Simulation summary

[DFT-r2SCAN] DyPdGa2 in Cmcm (remark: 4f levels left out): calculated band gap = 0.00 eV
[DFT-HSE06] C6H11NO3 in P2_1: calculated band gap = 6.95 eV
[DFT-r2SCAN] K2Ca(CO3)2 in R-3m: elastic constant (C11) = 129 GPa, elastic constant (C12) = 41.2 GPa, elastic constant (C13) = 32.6 GPa, elastic constant (C33) = 54.4 GPa, elastic constant (C44) = 13.6 GPa, elastic constant (C14) = -5.0 GPa
[DFT-r2SCAN] Fe2Pd8Zn in C2/m: nearest neighbours (Fe–Pd) = 2.58 Å, nearest neighbours (Pd–Zn) = 2.62 Å
[DFT-r2SCAN] TiPd3Al2 in P4/mmm: energy of formation = -0.79 eV per atom
[DFT-r2SCAN] CaAu2Zn2In in P-3m1: absorption of a small sphere in water (400 to 700 nm) = 16 μm²/μm³, absorption of a small sphere in water (700 to 1350 nm) = 4.3 μm²/μm³
[r2SCAN+rVV10] C9H13N5O6 in P-1: mean Bader basin volume (C) = 8.0 Å³, mean Bader basin volume (H) = 4.1 Å³, mean Bader basin volume (O) = 16.3 Å³, mean Bader basin volume (N) = 11.6 Å³
[DFT-r2SCAN] La2PdZn3Al4 in P-4m2: absorption of a small sphere in water (400 to 700 nm) = 17 μm²/μm³, absorption of a small sphere in water (700 to 1350 nm) = 5.9 μm²/μm³